[r²SCAN] V_O near the a-SiO2/a-InGaZnO4 interface, distance to interface 2 = 4.3 Å, in a-SiO2, Si coordination number 2 (remark: one site in one model; shallow levels aren't counted; includes a wider rearrangement of the stack): q for E_VBM ≤ EF ≤ E_CBM in a-InGaZnO4 = 2 e
[r²SCAN] substitutional Ga on an Al site near the amorphous Al2O3/amorphous InGaZnO4 interface, distance to interface 1 = 0.5 Å, in a-Al2O3, O coordination number 4 (remark: one site in one model; shallow levels aren't counted): q for E_VBM ≤ EF ≤ E_CBM in a-InGaZnO4 = 0.00 e